{"formula": "hexagonal BaAu2Ga3", "sg": "P6/mmm", "xc": "r2SCAN", "mean atomic volume [Å³/atom]": 21.4}